First-principles data

DFT-r2SCAN gives TmNiC2 in #38 a shear modulus G of 110 GPa, an E of 273 GPa, a Poisson's ratio of 0.24, a crystallographic density D_x of 9.03 g/cm^3, an incompressibility K of 167 GPa and a universal anisotropic index of 0.44.
r2SCAN+rVV10 predicts that ordered Mg0.2Cd0.8Te in #160 has a shear modulus G of 13.5 GPa, an E of 36.5 GPa, a Poisson's ratio of 0.35, a crystallographic density D_x of 5.37 g/cm^3, an incompressibility K of 41.5 GPa and a universal anisotropic index of 1.0.
r2SCAN+U predicts that Be3Mn4Ge3O12S in P-43n has a shear modulus G of 40.2 GPa, an E of 108 GPa, a Poisson's ratio of 0.34, a crystallographic density D_x of 3.78 g/cm^3, an incompressibility K of 111 GPa and a universal anisotropic index of 0.25.
DFT-r2SCAN predicts that TiNbZnIn in #47 has a shear modulus G of 62.3 GPa, an E of 161 GPa, a Poisson's ratio of 0.29, a crystallographic density D_x of 7.71 g/cm^3, an incompressibility K of 129 GPa and a universal anisotropic index of 1.8.
r2SCAN+rVV10 predicts that Sr3SbN in #194 has a shear modulus G of 17.1 GPa, an E of 44.3 GPa, a Poisson's ratio of 0.30, a crystallographic density D_x of 4.70 g/cm^3, an incompressibility K of 36.4 GPa and a universal anisotropic index of 6.0.
DFT-r2SCAN gives Mn3Zn5 in #65 a shear modulus G of 42.7 GPa, an E of 111 GPa, a Poisson's ratio of 0.30, a crystallographic density D_x of 7.25 g/cm^3, an incompressibility K of 91.3 GPa and a universal anisotropic index of 4.6.
DFT-r2SCAN predicts that Mg2Au2Sn in P4/mbm has a shear modulus G of 24.4 GPa, an E of 66.6 GPa, a Poisson's ratio of 0.36, a crystallographic density D_x of 9.56 g/cm^3, an incompressibility K of 80.3 GPa and a universal anisotropic index of 0.90.
DFT-r2SCAN predicts that MnB in Cmcm has a shear modulus G of 197 GPa, an E of 470 GPa, a Poisson's ratio of 0.19, a crystallographic density D_x of 6.54 g/cm^3, an incompressibility K of 253 GPa and a universal anisotropic index of 0.11. In the lab, MnB (Pnma) shows a density of 6.2 g/cm³ (288 K).
r2SCAN+U gives NiGaF6 in #148 a shear modulus G of 47.9 GPa, an E of 107 GPa, a Poisson's ratio of 0.11, a crystallographic density D_x of 4.42 g/cm^3, an incompressibility K of 40.5 GPa and a universal anisotropic index of 2.5.
DFT-r2SCAN predicts that sodium tetrahydridogallate in #63 has a shear modulus G of 8.7 GPa, an E of 22.0 GPa, a Poisson's ratio of 0.27, a crystallographic density D_x of 2.06 g/cm^3, an incompressibility K of 15.6 GPa and a universal anisotropic index of 1.9.
DFT-r2SCAN gives CuPd2O5 in C2/c a shear modulus G of 71.1 GPa, an E of 189 GPa, a Poisson's ratio of 0.33, a crystallographic density D_x of 6.93 g/cm^3, an incompressibility K of 183 GPa and a universal anisotropic index of 1.0.
DFT-r2SCAN predicts that Mg6RhPd5 in Cmmm has a shear modulus G of 34.1 GPa, an E of 92.7 GPa, a Poisson's ratio of 0.36, a crystallographic density D_x of 7.00 g/cm^3, an incompressibility K of 108 GPa and a universal anisotropic index of 4.5.